compound & symmetry & system & functional & remark & formation energy with Fermi level in mid gap [eV] \\
\hline
orthorhombic bismuth orthotantalate & - & tantalum self-interstitial, Δμ at the growth limit of lowest defect ΔHf & r2SCAN with HSE06 band edges & further charges may be stable & 1.00 \\
Ca3BN3 & P4/mmm & substitutional oxygen on the nitrogen site, 1c site at fractional coordinates (0.5, 0.5, 0), growth optimized for forming this defect & r2SCAN with HSE06 band edges & - & -0.58 \\
Ba2ScO3F & I4mm & fluorine on the oxygen site, under growth conditions most conducive to the defect, on the 2a site at (0, 0, 0.48) & r2SCAN with HSE06 band edges & - & -0.85 \\
rutile MgF2 & P42/mnm & Ho on Mg's site, in the growth that favours it most & r2SCAN with HSE06 band edges & further charges may be stable & -1.16 \\
rhombohedral dysprosium oxide fluoride & - & fluorine self-interstitial, Δμ at the growth limit of lowest defect ΔHf & r2SCAN with HSE06 band edges & - & 0.27 \\
AlVO4 & P-1 & Al on V's site, site 2i at 0.2 0.1 0.84, in the growth that favours it most & r2SCAN with HSE06 band edges & - & 3.19 \\
MgZn3O4 & Pmn21 & Cr on Mg's site, in the growth that favours it most & r2SCAN with HSE06 band edges & further charges may be stable & -0.01 \\
Nb2MoO8 & P1 & oxygen vacancy, under growth conditions most conducive to the defect, on the 1a site at (1.0, 0.55, 0.0) & r2SCAN with HSE06 band edges & further charges may be stable & -0.66 \\
CaSc2O4 & Fd-3m & Cl on O's site, in the growth that favours it most & r2SCAN with HSE06 band edges & further charges may be stable & -0.64 \\
CsSbF4 & Pbam & Te on Sb's site, site 4g at 0.03 0.37 0, in the growth that favours it most & r2SCAN with HSE06 band edges & further charges may be stable & 0.92 \\
LuBiO3 & Pnma & bismuth on the lutetium site, Δμ at the growth limit of lowest defect ΔHf & r2SCAN with HSE06 band edges & further charges may be stable & 0.42 \\
double perovskite Ba2MgMoO6 & - & substitutional lanthanum on the barium site, Δμ at the growth limit of lowest defect ΔHf & r2SCAN with HSE06 band edges & further charges may be stable & -1.14 \\